At the DFT-r2SCAN level, the (0 0 1) face of monoclinic double perovskite NbInSr2O6 (top layer 2 O, then InNb, from the bulk band edges) shows an electron affinity of 2.06 eV.
According to r2SCAN with HSE06 band edges, a substitutional erbium impurity at the copper site in AlMg2CuSe4 [I-42m] (in the growth that favours it most) has a formation energy with Fermi level in mid gap of 2.59 eV.
According to r2SCAN with HSE06 band edges, a substitutional cerium impurity at the silicon site in zinc blende Ge0.5Si0.5 (in the growth that favours it most) has a formation energy with Fermi level at valence band top (charge +2) of 3.75 eV, a formation energy with Fermi level at valence band top (charge +1) of 3.27 eV, a formation energy with Fermi level at valence band top (charge 0) of 3.88 eV, a formation energy with Fermi level at valence band top (charge -1) of 4.54 eV, a formation energy with Fermi level at valence band top (charge -2) of 5.92 eV and a formation energy with Fermi level at valence band top (charge -3) of 7.60 eV.
At the DFT-r2SCAN level, the (0 0 1) face of DyAsTe [Pnma] (top layer Dy, then Te, from the bulk band edges) (remark: 4f levels left out) shows an electron affinity of 4.10 eV.
At the r2SCAN+rVV10 with HSE06 band edges level, YLaTe3 [Cmcm] shows a p type limit above valence band of -0.69 eV and a n type limit below conduction band of -1.05 eV.
At the r2SCAN+rVV10 with HSE06 band edges level, interstitial H in Bi4Se3S3 [Pmc21] (in the growth that favours it most) shows a formation energy with Fermi level in mid gap of 0.62 eV.
At the DFT-HSE06 level, Si on Al's site in Ag2Al2TeSe3 [C2] shows a transition level above valence band (+1/-1) of 1.95 eV and a transition level below conduction band (+1/-1) of 0.24 eV.
At the DFT-r2SCAN level, a neutral O vacancy in SrTiSi2O7 [Cmcm] (site 4a at 0 0 0, O-rich) shows a defect formation energy of 5.16 eV.